First-principles data

At the r²SCAN+rVV10 level, wurtzite AlN co-doped with Ca (8.33% of cation sites) and Hf (8.33% of cation sites) ((0001) film at +2% biaxial strain, one quasi-random Al40Ca4Hf4N48 cell, single domain) (remark: not checked against measurements) shows an elastic constant C11 of 306 GPa, an elastic constant C12 of 119 GPa, an elastic constant C13 of 113 GPa, an elastic constant C33 of 243 GPa and an elastic constant C44 of 111 GPa.
At the DFT (r2SCAN) level, wurtzite AlN co-doped with Zn (8.33% of cation sites) and Ti (8.33% of cation sites) ((0001) film at -2% biaxial strain, one quasi-random Al40Zn4Ti4N48 cell, single domain) (remark: not checked against measurements) shows an elastic constant C11 of 404 GPa, an elastic constant C12 of 168 GPa, an elastic constant C13 of 119 GPa, an elastic constant C33 of 387 GPa and an elastic constant C44 of 101 GPa.
At the DFT-LDA level, vacancy-compensated Ca-doped Pca2₁ ZrO2, Ca on 3.12% of cation sites and vacancies on 1.56% of O sites ((001) film at -2% biaxial strain, one quasi-random Zr31CaO63 cell, single domain, axis 1 the long one and 3 along the polarization as counted from fluorite) (remark: not checked against measurements) shows an elastic constant C11 of 431 GPa, an elastic constant C22 of 382 GPa, an elastic constant C33 of 407 GPa, an elastic constant C23 of 151 GPa, an elastic constant C13 of 154 GPa and an elastic constant C12 of 211 GPa.
According to hybrid DFT (HSE06), polar orthorhombic (Pca21) HfO2 with N on 1.56% of the anion sites and F on 1.56% of the anion sites (stress-free, Hf32O62NF cell, single domain, axis 1 the long one and 3 along the polarization as counted from fluorite) (remark: not checked against measurements) has an elastic constant C11 of 384 GPa, an elastic constant C22 of 422 GPa, an elastic constant C33 of 419 GPa, an elastic constant C23 of 135 GPa, an elastic constant C13 of 108 GPa and an elastic constant C12 of 145 GPa.
According to r²SCAN+rVV10, Al,Si-codoped polar orthorhombic (Pca2_1) HfO2 with Al on 6.25% and Si on 3.12% of the cation sites and compensating vacancies on 1.56% of the O sites (stress-free, one quasi-random Hf29Al2SiO63 cell, single domain, axis 1 the long one and 3 along the polarization as counted from fluorite) (remark: not checked against measurements) has an elastic constant C11 of 308 GPa, an elastic constant C22 of 401 GPa, an elastic constant C33 of 412 GPa, an elastic constant C23 of 140 GPa, an elastic constant C13 of 94 GPa and an elastic constant C12 of 124 GPa.
At the DFT (r2SCAN) level, wurtzite AlN co-doped with Zn (16.7% of cation sites) and Si (16.7% of cation sites) ((0001) film at +3% biaxial strain, one quasi-random Al32Zn8Si8N48 cell, single domain) (remark: not checked against measurements) shows an elastic constant C11 of 327 GPa, an elastic constant C12 of 90 GPa, an elastic constant C13 of 98 GPa, an elastic constant C33 of 311 GPa and an elastic constant C44 of 118 GPa.
At the DFT (r2SCAN) level, polar orthorhombic (Pca21) ZrO2 ((111) film at -2% biaxial strain, single domain, axis 1 the long one and 3 along the polarization as counted from fluorite) (remark: not checked against measurements) shows an elastic constant C11 of 411 GPa, an elastic constant C22 of 401 GPa, an elastic constant C33 of 382 GPa, an elastic constant C23 of 134 GPa, an elastic constant C13 of 127 GPa and an elastic constant C12 of 169 GPa.
According to r²SCAN+rVV10, Zn-substituted wurtzite BeO (50% cation-site substitution) (stress-free, one quasi-random Be24Zn24O48 cell, single domain) (remark: not checked against measurements) has an elastic constant C11 of 277 GPa, an elastic constant C12 of 131 GPa, an elastic constant C13 of 116 GPa, an elastic constant C33 of 300 GPa and an elastic constant C44 of 70 GPa.
According to DFT-LDA, polar orthorhombic (Pca21) HfO2 ((111) film at +1% biaxial strain, single domain, axis 1 the long one and 3 along the polarization as counted from fluorite) (remark: not checked against measurements) has an elastic constant C11 of 406 GPa, an elastic constant C22 of 412 GPa, an elastic constant C33 of 400 GPa, an elastic constant C23 of 134 GPa, an elastic constant C13 of 123 GPa and an elastic constant C12 of 157 GPa.
According to DFT-LDA, polar orthorhombic (Pca21) HfO2 with Sr on 3.12% of the cation sites and compensating vacancies on 1.56% of the O sites ((001) film at -3% biaxial strain, one quasi-random Hf31SrO63 cell, single domain, axis 1 the long one and 3 along the polarization as counted from fluorite) (remark: not checked against measurements) has an elastic constant C11 of 482 GPa, an elastic constant C22 of 387 GPa, an elastic constant C33 of 430 GPa, an elastic constant C23 of 159 GPa, an elastic constant C13 of 164 GPa and an elastic constant C12 of 225 GPa.
At the DFT (PBEsol) level, wurtzite AlN with Mg on 8.33% of the cation sites and Zr on 8.33% of the cation sites (stress-free, one quasi-random Al40Mg4Zr4N48 cell, single domain) (remark: not checked against measurements) shows an elastic constant C11 of 329 GPa, an elastic constant C12 of 138 GPa, an elastic constant C13 of 115 GPa, an elastic constant C33 of 277 GPa and an elastic constant C44 of 98 GPa.
At the DFT (r2SCAN) level, wurtzite AlN co-doped with Sr (8.33% of cation sites) and Ti (8.33% of cation sites) (stress-free, one quasi-random Al40Sr4Ti4N48 cell, single domain) (remark: not checked against measurements) shows an elastic constant C11 of 322 GPa, an elastic constant C12 of 133 GPa, an elastic constant C13 of 111 GPa, an elastic constant C33 of 301 GPa and an elastic constant C44 of 98 GPa.